DFT results

Co3Nb (space group No. 69) by r²SCAN => mass per unit volume 9.225 g/cm3, mean nearest-neighbour distance 2.553 Å, mean nearest-neighbour (NN) distance of cobalt for a coordination number of 12 2.580 Å